Simulation summary

According to HSE, Pb<sub>2</sub>Cd<sub>2</sub>SnS<sub>5</sub> (I4mm, tetragonal) (-0.5% biaxial strain in the (110) plane) has a theoretical smallest direct gap of 0.972 eV, an E(ε) − E(0) of 0.580 meV atom⁻¹ and a mean in-plane stress (negative in compression) of -0.579 GPa.
In experiments on Cs2O (phase not stated), the band gap is 2.0 eV (film, n-doped surface layer). At the HISS+SOC level, Cs<sub>2</sub>O (R-3m, rhombohedral) (on the lattice of Rb2O) (remark: doubtful: it relaxed to a cell whose proportions differ from the given one's by over 8%) shows a theoretical energy band gap of 3.14 eV.
At the HSE level, YFeCd5 (P4/mmm) (+1.6% biaxial strain in the (110) plane) (remark: not the ground state) shows a magnetic moment per atom of 0.00 μB per atom.
At the MS-PBEl level, Cu3BrI2 (Imm2) shows a ΔH<sub>f</sub> of -0.11 eV atom⁻¹.
At the PBEsol+DMFT level, CrRePt<sub>6</sub> (P4/mmm, tetragonal) shows a largest lasting magnetic moment of any d shell in the paramagnetic regime of 4.083 Bohr magnetons and a largest equal-time local magnetic moment of any d shell of 4.207 Bohr magnetons.
At the r²SCAN+rVV10 level, PbZnTe<sub>2</sub> (Amm2, orthorhombic) (on the lattice of PbCdTe2) shows a mean NN distance of 2.838 Å and an average nearest-neighbor distance at the 5-coordinate Zn site of 3.061 Å.
At the GGA-PBEsol level, Hf<sub>6</sub>TiMnPd<sub>4</sub> (I4mm, tetragonal) (+3% shear strain between [110] and [001]) (remark: not the ground state) shows a near-Fermi-level density of states (DOS, window half-width ≈ 0.4 eV) of 0.810 states/eV per atom, a spin polarization near the Fermi level of 8.45 %, a largest local spin magnetic moment μ<sub>spin</sub> of 3.034 Bohr magnetons, an E(ε) − E(0) of 3.042 meV atom⁻¹ and a shear stress τ of 1.962 GPa.
According to GGA-PBEsol, Zr<sub>9</sub>Pd<sub>11</sub> (I4/m, tetragonal) (at 4 GPa) has a near-Fermi-level density of states (DOS, window half-width ≈ 0.4 eV) of 0.856 states/eV per atom.